DFT results

adsorbate-free Ir (111) facet, surface Ir atom (bonded to 9 Ir, and to 2 C of the adsorbate; 0.1 Å above the adsorbate-free surface's top heavy atom) beside intact adsorbed RuCp2, surface concentration Γ = 0.98 nm⁻² by RPBE ΔSCF on r2SCAN+rVV10 geometries (remark: its lab check passed, but had no case like this; partly dissociated, with a bond stretched by over 18%; at best metastable, as a reacted form is lower) -> core-level Ir 4f7/2 binding energy (from the Fermi level, calibrated to one measured line) 60.66 eV, core-level Ir 4f7/2 binding-energy shift (relative to the substrate's own line) -0.15 eV